{"compound": "NiCr2S4", "space_group": "C2/m, no. 12", "method": "WC", "density of states within about 0.2 eV of the Fermi energy [states/eV per atom]": 0.484, "spin polarisation near the Fermi level [%]": 42.26, "highest spin magnetic moment among all atomic sites [Bohr magnetons]": 2.372, "experiment": "ordered moment = 2 μB (monoclinic, for Cr, neutron diffraction)"}
{"compound": "CaTiGe2O7", "space_group": "C2", "system": "+0.5% biaxial strain in the (001) plane", "method": "DFT-PBEsol", "strain energy E_s [meV per atom]": 0.249, "average of the two in-plane principal stresses (tension taken as positive) [GPa]": 0.875}
{"compound": "Ir5CuAl4", "space_group": "P4/mmm, no. 123", "system": "(001) biaxial strain, ε = -1%", "method": "optB88-vdW", "density of states within about 0.2 eV of the Fermi energy [states/eV per atom]": 0.263}
{"compound": "Hf4AuHgC2", "space_group": "P-6m2, no. 187", "method": "DFT-PBEsol", "ΔH_f [eV atom⁻¹]": -0.74}
{"compound": "C6H4S4", "space_group": "P-1, no. 2", "system": "under an applied pressure of 1 GPa", "method": "MGGAC", "remark": "doubtful", "m_e* [m0]": 2.35}
{"compound": "Mn5Ru", "space_group": "Amm2", "method": "DFT-PBEsol", "V/N [Å^3/atom]": 10.9}
{"compound": "TaMn2S6", "space_group": "C2/m, no. 12", "system": "non-spin-polarized", "method": "r2SCAN+D3(BJ)", "V/N [Å^3/atom]": 16.7}
{"compound": "Ag2PdO2", "space_group": "Immm, no. 71", "method": "DFT-r2SCAN", "calculated band gap E_g [eV]": 0.18}
{"compound": "PuPd", "space_group": "Pnma, no. 62", "method": "BEEF-vdW", "ΔH_f [eV atom⁻¹]": -0.60}
{"compound": "NpNi2Si2", "space_group": "I4/mmm, no. 139", "system": "(110) plane strained biaxially by +2.25%, remaining dimensions unchanged", "method": "DFT-r2SCAN", "remark": "doubtful", "strain energy E_s [meV per atom]": 2.777, "average of the two in-plane principal stresses (tension taken as positive) [GPa]": 5.858}
{"compound": "In3GaV4O16", "space_group": "C2", "method": "DFT-HSE06", "V/N [Å^3/atom]": 10.6}
{"compound": "C7H4BrNSe", "space_group": "P21", "method": "DFT (LDA)", "m_e* [m0]": 2.36}